DFT results

Within MS1, the (001) surface plane of GeSi₄ (I4₁/amd) (6.8 Å film, hydrogen-capped) is found to have a VBM depth below vacuum of 5.49 eV.
Within DFT-PBEsol, the (101) surface of epsilon-Ti2N (P42/mnm) (5.1 Å film) is found to have a DOS within ~0.2 eV of E_F of 1.060 states/eV per atom.